crystal  system  functional  remark  q_Bader of the reacting W atom at the transition state [e]  q_Bader of the reacting O atom at the transition state [e]  q_Bader of the reacting Hf atom at the transition state [e]  q_Bader of the reacting C atom at the transition state [e]
bare W(110)  reaction [C2H5O]* + HfCp2Me2 → Me* + [C2H5O]Hf(C5H5)2Me (HfCp2Me2 = bis(cyclopentadienyl)dimethylhafnium) at a full inhibitor layer of ethanol (bound by EtOH → C2H5O* + ½ H2; 6.7 per nm²), 1.48 nm² cell  r2SCAN+rVV10  an inhibitor lifts off the surface, over an unknown barrier; includes a rearrangement of the surface  0.09  -1.25  2.28  -0.40